Compound  System  Functional  Remark  Most positive stable charge [e]  q_min (lowest stable charge state) [e]
c-BAs  antimony-for-boron substitution  hybrid DFT (HSE06)  a further charge may be stable  2  0.00